Calculated properties

Calculations on the reaction Ir(C2H4)2(acac)* → Ir(C2H4)(acac)* + C2H4* on Ir(211) precovered with 7.7 NH per nm² (1.82 nm² cell, acac: acetylacetonate) with harmonic transition-state theory on rev-vdW-DF2 (remark: this method missed its lab check on clean surfaces' barriers; the barrier may be far too high, as the path may not begin at the reactant's lowest pose; any barrier to entering the layer is left out; may be too fast, as any rise to the separated fragments isn't counted) yield a log10 of the unblocked reaction probability per gas-surface encounter at 300 °C (no blocking by the layer) of 0.0.
With r2SCAN+rVV10, we obtain for the reaction O-H* + WCl6 → O-WCl5* + HCl (first ligand exchange) on hydroxylated α-Al₂O₃(0001) surface with 15.3 nm⁻² of bridging OH (cell area 1.37 nm²) (remark: this method missed its lab check on barriers; a higher saddle may lie on the way; the saddle covers only a later part of the step) a forward activation energy Ea (from the initial state) of 0.24 eV and an ETS relative to the separated reactants of -0.65 eV.